DFT results

formula; space group; system; theory; remark; result
SiC; F-43m; interstitial Al at the Si core of the 90° Shockley partial, Burgers vector 1/6⟨112⟩, line along ⟨110⟩, glide plane (111), core structure: glide set, with the double-period reconstruction, one defect per 12.3 Å of line; HSE06 on r2SCAN geometries; the same calculation in r2SCAN missed its lab check in Si; "binding energy to the dislocation (positive = attractive) at a Fermi level 0.64 eV above the VBM 0.89 eV; binding energy to the dislocation (positive = attractive) at a Fermi level 2.23 eV above the VBM 3.13 eV"
Si; Fd-3m; interstitial Ag at the Lomer edge dislocation, Burgers vector 1/2⟨110⟩, line along ⟨110⟩, glide plane (001), core structure: 5/7 ring, one defect per 15.4 Å of line; r²SCAN; "this method missed its lab check; the crystal between the cell's cores is strongly sheared"; binding energy to the dislocation in charge state +1 (positive = attractive) 1.28 eV
InP; F-43m; N on P's site at the In core of the 30° Shockley partial, Burgers vector 1/6⟨112⟩, line along ⟨110⟩, glide plane (111), core structure: glide set, with its core atoms paired along the line, one defect per 16.7 Å of line; HSE06 on r2SCAN geometries; the same calculation in r2SCAN missed its lab check in Si; binding energy to the dislocation in charge state 0 (positive = attractive) 0.38 eV